Calculated properties

## TiSnO4 [I-4m2, no. 119], (100) facet, film 7.8 angstroms in thickness
DFT-PBE results
ionization potential (IP): 7.10 eV

## Na4ZrCO6 [C2], (100) surface, 9.3 Å film
DFT (LDA) results
ionization potential (IP): 4.68 eV

## Al2PSb [R3m], (11-20) surface, 8.2 Å film
PW91 results
ionization potential (IP): 5.03 eV

## Ga2AlPAs2 [P3m1, no. 156], (11-20) facet, film 4.0 angstroms in thickness
DFT-PBE results
ionization potential (IP): 5.47 eV

## SnGeSb4Te8 [C2/m, no. 12], atomically thin sheet, 1 ML
HSE06@PBE results
ionization potential (IP): 4.86 eV

## thenardite (Na2SO4) [Fddd], (010) surface, 7.3 Å film
DFT-PBEsol results
ionization potential (IP): 6.34 eV

## IrSbTe [Pca21], (100) surface, 12.8 Å film
DFT-PBEsol results
ionization potential (IP): 4.83 eV

## ilmenite zinc metastannate, (0001) facet, film 14.0 angstroms in thickness
DFT-PBEsol results
ionization potential (IP): 6.94 eV